With r2SCAN, we obtain for the (30-2) surface of Li6Mn2ON2S in Pc a surface energy of 0.79 J/m2.
With r2SCAN, we obtain for the Ta4Mn5CoAl2(010) surface in Amm2 a work function of 4.12 eV.
Calculations on PtCd in P213 with r²SCAN+rVV10 yield a net moment of 0.00 μB/atom.
With r2SCAN, we obtain for CuCoCr3Te6 in P312 a largest atomic moment of 3.42 μB, a magnetisation of 0.47 T, a size of the spin polarisation at Fermi level of 88 % and a lead of parallel spins over the best other order of 37 meV per magnetic atom.